Task: estimate the DFT (PBEsol) result for WC [P-6m2] (WC-type structure, in uniaxial strain normal to (11-20), lateral lattice held) (remark: not checked against measurements).
Answer: ideal strength in uniaxial strain (first peak of the true stress) 78.9 GPa and engineering tensile strain at the peak stress 27 %

Task: estimate the RPBE//r2SCAN+rVV10 result for the reaction OH(surface) + HBr(g) → Br(surface) + H2O(g) on AlN(10-10), with one OH on each top Al and one H on each top N, after replacing 2.2 OH per nm² by Br (0.93 nm² cell) (remark: not checked against measurements; the starting surface has a lower form).
Answer: mean reaction energy (from zero up to this coverage) -0.01 eV and mean reaction energy (from 1.1 per nm² up to this coverage) 0.03 eV

Task: estimate the rev-vdW-DF2//r2SCAN+rVV10 result for atomic N adsorbed on hydroxylated tetragonal SrTiO3(001), SrO-ended, with 3.3 OH that bridge two Sr and 3.3 lattice OH per nm² (coverage 0.83 per nm²) (remark: not checked against measurements; the real surface's reconstruction is left out; the surface is metastable, as it has a lower form; a bond of the surface opens).
Answer: adsorption energy (negative if bound) -2.20 eV and adsorption energy (against half a free N2 molecule) 2.96 eV

Task: estimate the PBEsol on rescaled r2SCAN geometries result for brittle cleavage along a (111) sheet of Zr solutes occupying Co lattice sites in CoSi2 [Fm-3m, #225] (fluorite-type structure, 2.05 Zr per nm² or 1 per 4 primitive cells of the plane, neutral cell, cut between atomic planes 1.53 Å apart, with Si outermost on both sides) (remark: not checked against measurements).
Answer: change in the relaxed work of separation per Zr atom (its segregation energy from the crystal to the new surface, negative if it embrittles) -1.81 eV, relative change in the relaxed work of separation (from the pure crystal's) -17.3 % and relaxed work of separation (both faces together) 2.83 J/m²

Task: estimate the r2SCAN+rVV10 result for monoclinic (P21/c) ZrO2 with Ba on 6.25% of the cation sites and Nb on 12.5% of the cation sites (stress-free, one quasi-random Zr26Nb4Ba2O64 cell).
Answer: effective coordination number of Nb 6.2, mean bond length of Nb 2.030 Å, effective coordination number of Zr 6.6, mean bond length of Zr 2.142 Å, effective coordination number of Ba 6.8 and mean bond length of Ba 2.499 Å

Task: estimate the HSE06 hybrid DFT result for an O vacancy with Mg in place of Hf beside it near the interface of monoclinic HfO2(001) on amorphous SiO2 (0.7 Å into the monoclinic HfO2 from interface 1) (remark: one site in one model).
Answer: net spin moment (charge state 0) 0.00 μB

Task: estimate the DFT (PBEsol) result for W diffusion along the coincidence interface of Mo(001) with TiN(001) (matched at 8:9 surface cells, rotated by 45°, TiN strained by -0.7% and -0.7%) (remark: the same calculation in r2SCAN missed its lab check; an idealized interface).
Answer: migration barrier of the pair of substitutional W and a vacancy on Mo sites (along [010]) 1.98 eV, migration barrier of the pair of substitutional W and a vacancy on Mo sites (along [-100]) 1.98 eV, migration barrier of the W interstitial or interstitialcy (along [010]) 2.00 eV and migration barrier of the W interstitial or interstitialcy (along [-100]) 2.00 eV

Task: estimate the r2SCAN+rVV10 on rescaled r2SCAN geometries result for bromine trapped by the rhodium vacancy in RhAl [Pm-3m, #221] (remark: not checked against measurements; the small cell strains the interstitial, raising its energy).
Answer: log10 of the vacancies per host atom needed to trap half of the Br (100 °C) -73.6, log10 of the vacancies per host atom needed to trap half of the Br (400 °C) -40.9 and log10 of the vacancies per host atom needed to trap half of the Br (800 °C) -25.7